First-principles data

Formula  Symmetry  Theory  Remark  Result  experiment
CoAl2  Fm-3m  r²SCAN  -  density 4.239 g/cm³; mean distance to the nearest neighbour 2.431 Å; lattice constant a 5.614 Å; mean distance from the Al site to its 4 nearest neighbours 2.431 Å  -
FeMn₂Pt  P4/mmm  GGA-PBEsol  doubtful  density 12.69 g/cm³; mean distance to the nearest neighbour 2.539 Å; lattice constant a 3.591 Å; lattice constant c 3.662 Å; mean distance from the Fe site to its 12 nearest neighbours 2.556 Å  -
ordered GaP₀.₈As₀.₂  I4̄  r²SCAN  -  density 4.388 g/cm³; mean distance to the nearest neighbour 2.369 Å; lattice constant a 8.685 Å; lattice constant c 5.493 Å; mean distance from the Ga site to its 4 nearest neighbours 2.379 Å  -
Na2ClI  I-42d  r²SCAN  -  density 2.396 g/cm³; mean distance to the nearest neighbour 2.781 Å; lattice constant a 6.731 Å; lattice constant c 12.75 Å; mean distance from Na to its 2 nearest neighbours 2.685 Å  -
BaPdRhGe₂  I4̄m2  r²SCAN  -  density 7.415 g/cm³; mean distance to the nearest neighbour 2.665 Å; lattice constant a 4.129 Å; lattice constant c 12.93 Å; mean distance from the Pd site to its 4 nearest neighbours 2.462 Å  -
CaLa₂CrO₆  R3̄  r²SCAN  -  density 5.893 g/cm³; mean distance to the nearest neighbour 2.047 Å; lattice constant a 5.799 Å; lattice constant c 13.52 Å; mean distance from the Cr site to its 6 nearest neighbours 1.921 Å  -
BaSrCa₄La₂Ni₂  I4/mmm  r²SCAN  -  density 3.526 g/cm³; mean distance to the nearest neighbour 3.035 Å; lattice constant a 8.294 Å; lattice constant c 10.69 Å; mean distance from Sr to its 12 nearest neighbours 4.027 Å; mean distance from Ba to its 12 nearest neighbours 4.027 Å  -
Gd₂MnFe₂  Immm  GGA-PBEsol  -  density 9.407 g/cm³; mean distance to the nearest neighbour 2.503 Å; lattice constant a 3.737 Å; lattice constant b 5.083 Å; lattice constant c 8.942 Å; mean distance from the Fe site to its 10 nearest neighbours 2.705 Å  -
ordered Mo₀.₅W₀.₅V₄  P1̄  r²SCAN  -  density 8.308 g/cm³; mean distance to the nearest neighbour 2.588 Å; lattice constant a 4.989 Å; lattice constant b 4.995 Å; lattice constant c 6.047 Å; mean distance from Mo to its 8 nearest neighbours 2.607 Å  -
MoV₃C₄  Pmm2  r²SCAN  -  density 5.274 g/cm³; mean distance to the nearest neighbour 1.956 Å; lattice constant a 3.209 Å; lattice constant b 6.414 Å; lattice constant c 4.540 Å; mean distance from the Mo site to its 4 nearest neighbours 2.002 Å  -
AgAu₂TeSe₃Cl  Cm  r²SCAN  -  density 6.850 g/cm³; mean distance to the nearest neighbour 2.512 Å; lattice constant a 9.426 Å; lattice constant b 8.166 Å; lattice constant c 5.724 Å; β of the conventional cell 97.13 °  -
InGa₅BSb₇  R3m  r²SCAN  -  density 5.583 g/cm³; mean distance to the nearest neighbour 2.591 Å; lattice constant a 4.296 Å; lattice constant c 74.06 Å; mean distance from the B site to its 4 nearest neighbours 2.497 Å  -
NbTaCr  Imma  r²SCAN  -  density 11.02 g/cm³; mean distance to the nearest neighbour 2.683 Å; lattice constant a 5.039 Å; lattice constant b 5.426 Å; lattice constant c 7.182 Å; mean distance from the Cr site to its 6 nearest neighbours 2.559 Å  -
NbWRuC  P6̄m2  r²SCAN  -  density 12.14 g/cm³; mean distance to the nearest neighbour 2.286 Å; lattice constant a 3.024 Å; lattice constant c 13.46 Å; mean distance from the Nb site to its 3 nearest neighbours 2.163 Å  -
Ir₅Cd  P4/mmm  r²SCAN  -  density 19.84 g/cm³; mean distance to the nearest neighbour 2.691 Å; lattice constant a 2.749 Å; lattice constant c 11.89 Å; mean distance from the Ir site to its 12 nearest neighbours 2.748 Å  -
Rh₄As₄SeS₃  R3  HSE  -  density 7.489 g/cm³; mean distance to the nearest neighbour 2.348 Å; lattice constant a 8.248 Å; lattice constant c 10.01 Å; mean distance from S to its 4 nearest neighbours 2.386 Å; mean distance from Se to its 4 nearest neighbours 2.432 Å  -
TeAsBr  P6₃mc  HSE06+D3  -  density 5.476 g/cm³; mean distance to the nearest neighbour 2.790 Å; lattice constant a 3.915 Å; lattice constant c 12.90 Å; mean distance from the Br site to its 3 nearest neighbours 2.869 Å  -
ordered Rb₀.₇₅K₀.₂₅I  Cmmm  r²SCAN  -  density 3.391 g/cm³; mean distance to the nearest neighbour 3.635 Å; lattice constant a 10.37 Å; lattice constant b 14.65 Å; lattice constant c 5.179 Å; mean distance from the K site to its 6 nearest neighbours 3.607 Å  -
Ca2OS  R-3m  HSE  -  density 2.929 g/cm³; mean distance to the nearest neighbour 2.575 Å; lattice constant a 3.697 Å; lattice constant c 18.42 Å; mean distance from the Ca site to its 6 nearest neighbours 2.634 Å  -
TiGeO₄  P4̄2₁m  r²SCAN  -  density 5.175 g/cm³; mean distance to the nearest neighbour 1.899 Å; lattice constant a 4.491 Å; lattice constant c 5.870 Å; mean distance from the Ti site to its 6 nearest neighbours 1.955 Å  -
Cr₇Ir  I4/mmm  r²SCAN  doubtful  density 8.706 g/cm³; mean distance to the nearest neighbour 2.564 Å; lattice constant a 4.180 Å; lattice constant c 12.14 Å; mean distance from the Cr site to its 8 nearest neighbours 2.578 Å  -
NbSn₂  I4/mcm  r²SCAN  -  density 8.139 g/cm³; mean distance to the nearest neighbour 2.903 Å; lattice constant a 6.956 Å; lattice constant c 5.572 Å; mean distance from the Nb site to its 10 nearest neighbours 2.926 Å  NbSn2 (Fddd): density 8.08 g/cm³
CaMgLaWO₆  Cm  r²SCAN  -  density 5.971 g/cm³; mean distance to the nearest neighbour 2.040 Å; lattice constant a 9.721 Å; lattice constant b 5.934 Å; lattice constant c 5.506 Å; β of the conventional cell 122.2 °  -
NaAg3HfS4  P-43m  r²SCAN  -  density 4.763 g/cm³; mean distance to the nearest neighbour 2.520 Å; lattice constant a 6.107 Å; mean distance from the Hf site to its 4 nearest neighbours 2.415 Å  -